Calculated properties

Calculations on Zr2WIn (P4/mmm) with DFT-HSE06 yield a wavenumber of the lowest-lying optical phonon at the Brillouin zone centre (negative if imaginary) of 117.2 cm-1.

With PET-OMat-S (machine-learned potential), we obtain for CsMgSbBr6 (P312) (P = 3 GPa) a wavenumber of the lowest-lying optical phonon at the Brillouin zone centre (negative if imaginary) of -28.23 cm-1.

With DFT-PBEsol, we obtain for ordered Ta0.5Nb0.5VO5 (Amm2) a wavenumber of the lowest-lying optical phonon at the Brillouin zone centre (negative if imaginary) of -79.55 cm-1, a direction-averaged optical dielectric constant of 5.400 and a n_∞ (orientational average) of 2.324.

With DFT-PBEsol, we obtain for Na3HCl2 (P-3m1) a wavenumber of the lowest-lying optical phonon at the Brillouin zone centre (negative if imaginary) of 82.01 cm-1, a direction-averaged optical dielectric constant of 2.759, a n_∞ (orientational average) of 1.661 and a Δn (n_e − n_o) of -0.025.

Calculations on ordered Hg0.4Zn0.6Se0.8Te0.2 (R3m) ((0001) plane strained biaxially by +1%, remaining dimensions unchanged) with DFT-r2SCAN yield a wavenumber of the lowest-lying optical phonon at the Brillouin zone centre (negative if imaginary) of 18.16 cm-1.

With SevenNet-l3i5 (machine-learned potential), we obtain for alpha-VIr (uniaxial [100] strain of -0.5%) (remark: doubtful: it relaxed to a cell whose proportions differ from the given one's by over 8%) a wavenumber of the lowest-lying optical phonon at the Brillouin zone centre (negative if imaginary) of 33.67 cm-1.

Calculations on AgGa4AlTe8 (P-42m) with DFT-PBEsol yield a wavenumber of the lowest-lying optical phonon at the Brillouin zone centre (negative if imaginary) of 33.11 cm-1.

With DFT-HSE06, we obtain for Na2CdSTe (P3m1) a wavenumber of the lowest-lying optical phonon at the Brillouin zone centre (negative if imaginary) of 74.29 cm-1.

Calculations on NH4I (Imm2) with r²SCAN+D3(BJ)-ATM yield a wavenumber of the lowest-lying optical phonon at the Brillouin zone centre (negative if imaginary) of -116.8 cm-1, a direction-averaged optical dielectric constant of 2.836 and a n_∞ (orientational average) of 1.684. When NH4I (Fm-3m) is measured, the refractive index is 1.703 (single crystal, at 589 nm, 298 K).

Calculations on SrPdGe3 (I4mm) (P = 5 GPa) with SevenNet-0 (machine-learned potential) yield a wavenumber of the lowest-lying optical phonon at the Brillouin zone centre (negative if imaginary) of 61.88 cm-1.

Calculations on Ga3BN2P2 (P3m1) with MACE-MPA-0 (machine-learned potential) yield a wavenumber of the lowest-lying optical phonon at the Brillouin zone centre (negative if imaginary) of 60.04 cm-1.

With DFT-PBEsol, we obtain for SnGeSi (C2/m) a wavenumber of the lowest-lying optical phonon at the Brillouin zone centre (negative if imaginary) of 52.53 cm-1.

With DFT-PBEsol, we obtain for LuGa2AlO6 (R-3) a wavenumber of the lowest-lying optical phonon at the Brillouin zone centre (negative if imaginary) of 90.16 cm-1, a direction-averaged optical dielectric constant of 4.029, a n_∞ (orientational average) of 2.007 and a Δn (n_e − n_o) of -0.180.

With PET-OMat-S (machine-learned potential), we obtain for Co2Ag3 (R-3m) a wavenumber of the lowest-lying optical phonon at the Brillouin zone centre (negative if imaginary) of 44.15 cm-1.

With DFT-HSE06, we obtain for ordered Cd0.5Zn0.5S0.5Se0.5 (P3m1) a wavenumber of the lowest-lying optical phonon at the Brillouin zone centre (negative if imaginary) of 27.35 cm-1.

Calculations on ordered PbS0.5Se0.5 (I41/amd) with DFT (LDA) yield a wavenumber of the lowest-lying optical phonon at the Brillouin zone centre (negative if imaginary) of 39.83 cm-1.